Simulation summary

Q: What does DD-PBE0 on HSE06 geometries give for Cu on Zn's site in wurtzite ZnO (P63mc) (charge +1, spin 1, about C1 symmetry, nucleus: Zn with 4 O at 1.95 to 2.04 Å, 3.21 Å from the atom with the most spin)?
A: The ⁶⁷Zn quadrupolar coupling constant C_Q is 12.1 MHz and the N↑ − N↓ in the atom's Voronoi cell is 0.006 electrons.